Simulation summary

Q: What does harmonic transition-state theory on rev-vdW-DF2 give for the elementary step AlHI* + * → AlH* + I* on θ-CuAl2(001) with Al termination (remark: this method missed its lab check on barriers)?
A: The log10 of the forward rate constant in s⁻¹ (200 °C) is 10.7, the log10 of the forward rate constant in s⁻¹ (300 °C) is 10.9, the log10 of the forward rate constant in s⁻¹ (400 °C) is 11.2 and the log10 of the backward rate constant in s⁻¹ (300 °C, per site at unit coverages) is 10.3.

Task: estimate the DFT (r2SCAN) result for S at a Σ = 5 (001) twist boundary in fcc Rh (one solute atom per 0.72 nm²) (remark: this method missed its lab check).
Answer: segregation energy from a substitutional site in bulk Rh (negative if bound) (most stable site) -1.37 eV